Simulation summary

[r2SCAN meta-GGA] MoN(10-10) surface in P3m1: γ_surf = 2.2 J m-2
[r2SCAN meta-GGA] HoAgO2 in R-3m: E_f = -2.5 eV atom⁻¹
[r2SCAN+rVV10] Ag2TlIO6(10-11) surface in R-3: γ_surf = 0.9 J m-2
[r2SCAN meta-GGA] Ba2Tl2GeSe5 in P-1: calculated density = 5.96 g/cm^3, decomposition energy (negative if stable) = 6 meV per atom, atomisation energy per atom = 3.72 eV atom⁻¹
[r2SCAN+rVV10] AgTaSb2Te6 in P-1, no spin: E_f = -0.2 eV atom⁻¹
[r2SCAN+rVV10] TlCaCd4O7H6F5(2 0 -1) surface in Pm: γ_surf = 0.7 J m-2
[r2SCAN+rVV10] ZnSn2SiO5 in P1: average volume per atom = 15 Å3/atom
[r2SCAN meta-GGA] Li3B4O6N in R3: average volume per atom = 7 Å3/atom
[r2SCAN+U] CoBiBa2O5 in Pna2_1: calculated density = 6.66 g/cm^3, decomposition energy (negative if stable) = 15 meV per atom
[HSE06 hybrid DFT] BaBeC2O6 in C2: net magnetization = 0.0 μ_B/atom
[r2SCAN meta-GGA] AlIn2CoO6 in Amm2: average volume per atom = 11 Å3/atom
[r2SCAN+rVV10] NbTaAg2Te5 in Cmc2_1: average volume per atom = 24 Å3/atom